Calculated properties

a search for surface states (r2SCAN) gives Ca<sub>2</sub>SiO<sub>4</sub> (Pbam) (face: (0 1 0)) (remark: a learned potential puts a cut that couldn't be used 0.79 J/m² lower; the crystal distorts in a learned potential) a calculated portion of the bandgap spanned by surface states of 0.89 eV, a calculated band gap narrowing due to occupied surface states of 0.41 eV and a calculated band gap narrowing due to unoccupied surface states of 0.48 eV. a search for surface states (r2SCAN) gives Sr2YSbO6 (P21/c) (face: (1 0 -1)) a calculated portion of the bandgap spanned by surface states of 1.97 eV, a calculated band gap narrowing due to occupied surface states of 0.59 eV and a calculated band gap narrowing due to unoccupied surface states of 1.38 eV. a search for surface states (r2SCAN) predicts that GaScO<sub>3</sub> (C2/m) has a calculated portion of the bandgap spanned by surface states of 0.02 eV, a calculated band gap narrowing due to occupied surface states of 0.00 eV and a calculated band gap narrowing due to unoccupied surface states of 0.02 eV. a search for surface states (r2SCAN) predicts that AuBaO<sub>2</sub> (C2/m) (face: (1 1 0), atoms: as cut) has a calculated portion of the bandgap spanned by surface states of 1.58 eV. a search for surface states (r2SCAN) predicts that rhombohedral Al<sub>4</sub>C<sub>3</sub> (face: (0 0 1), atoms: as cut) has a calculated portion of the bandgap spanned by surface states of 0.12 eV, a calculated band gap narrowing due to occupied surface states of 0.02 eV and a calculated band gap narrowing due to unoccupied surface states of 0.11 eV. a search for surface states (r2SCAN) predicts that CuNbN2 (R-3m) (face: (0 1 2), atoms: as cut) has a calculated portion of the bandgap spanned by surface states of 0.17 eV, a calculated band gap narrowing due to occupied surface states of 0.17 eV and a calculated band gap narrowing due to unoccupied surface states of 0.00 eV. a search for surface states (r2SCAN+rVV10) predicts that MgAg<sub>2</sub>GeO<sub>4</sub> (Pc) (remark: may differ on a face or cut of like energy; a learned potential puts a cut that couldn't be used 0.06 J/m² lower) has a calculated portion of the bandgap spanned by surface states of 0.35 eV, a calculated band gap narrowing due to occupied surface states of 0.35 eV and a calculated band gap narrowing due to unoccupied surface states of 0.00 eV. a search for surface states (r2SCAN+rVV10) gives Sn<sub>3</sub>SrSe<sub>4</sub> (R-3m) a calculated portion of the bandgap spanned by surface states of 0.00 eV, a calculated band gap narrowing due to occupied surface states of 0.00 eV and a calculated band gap narrowing due to unoccupied surface states of 0.00 eV. a search for surface states (r2SCAN+rVV10) predicts that cation-ordered orthorhombic TiZnN<sub>2</sub> (face: (0 1 0)) (remark: may differ on a face or cut of like energy) has a calculated portion of the bandgap spanned by surface states of 0.48 eV, a calculated band gap narrowing due to occupied surface states of 0.07 eV and a calculated band gap narrowing due to unoccupied surface states of 0.41 eV. a search for surface states (r2SCAN) predicts that Be<sub>2</sub>CaN<sub>2</sub> (I4/mcm) (face: (0 0 1), atoms: as cut) has a calculated portion of the bandgap spanned by surface states of 2.91 eV. a search for surface states (r2SCAN+rVV10) predicts that ZnAg<sub>2</sub>GeTe<sub>4</sub> (I-4) (remark: may differ on a face or cut of like energy; a learned potential puts a cut that couldn't be used 0.06 J/m² lower; a narrow gap among heavy atoms, without spin-orbit coupling) has a calculated portion of the bandgap spanned by surface states of 0.43 eV. a search for surface states (r2SCAN+rVV10) predicts that Ga<sub>2</sub>AgAsSe<sub>2</sub> (Cc) has a calculated portion of the bandgap spanned by surface states of 0.00 eV, a calculated band gap narrowing due to occupied surface states of 0.00 eV and a calculated band gap narrowing due to unoccupied surface states of 0.00 eV. a search for surface states (r2SCAN) predicts that Be2GeSiN4 (Pmn21) (face: (0 1 0), atoms: as cut) has a calculated portion of the bandgap spanned by surface states of 1.16 eV, a calculated band gap narrowing due to occupied surface states of 0.22 eV and a calculated band gap narrowing due to unoccupied surface states of 0.94 eV. a search for surface states (r2SCAN) predicts that W<sub>2</sub>ZrO<sub>8</sub> (C2/c) (face: (1 1 0)) has a calculated portion of the bandgap spanned by surface states of 0.65 eV, a calculated band gap narrowing due to occupied surface states of 0.63 eV and a calculated band gap narrowing due to unoccupied surface states of 0.02 eV. a search for surface states (r2SCAN) predicts that GaCu<sub>2</sub>BSe<sub>4</sub> (I-4) (face: (1 0 1)) has a calculated portion of the bandgap spanned by surface states of 0.00 eV, a calculated band gap narrowing due to occupied surface states of 0.00 eV and a calculated band gap narrowing due to unoccupied surface states of 0.00 eV. a search for surface states (r2SCAN) predicts that ZnCu<sub>2</sub>SiTe<sub>2</sub>S<sub>2</sub> (C2) (face: (3 0 -1)) has a calculated portion of the bandgap spanned by surface states of 0.69 eV, a calculated band gap narrowing due to occupied surface states of 0.01 eV and a calculated band gap narrowing due to unoccupied surface states of 0.68 eV.